DFT results

compound & symmetry & case & experiment & functional & result \\
\hline
Pt7NiGeSi7 & Pm & -1.2% uniaxial strain along [010] & - & PBE & DOS within ~0.4 eV of EF 0.283 states/eV per atom; ΔE vs. the undeformed cell 1.005 meV/atom; applied uniaxial stress (σ > 0 for tension) -1.609 GPa \\
BeLa2Sb2Te & P-6m2, no. 187 & - & - & HSE06 & computed direct gap Eg,dir 1.588 eV \\
NaCl-type GaTe & - & - & GaTe (C2/m): formation enthalpy = -78 kJ/mol (298 K, calorimetry) & PBE+D3(BJ) & heat of formation -0.26 eV per atom \\
brookite TiO2 & Pbca & +3.6% shear strain between [010] and [001] & - & SevenNet-l3i5+D3(BJ) (machine-learned potential) & ΔE vs. the undeformed cell 3.061 meV/atom; shearing stress 2.516 GPa \\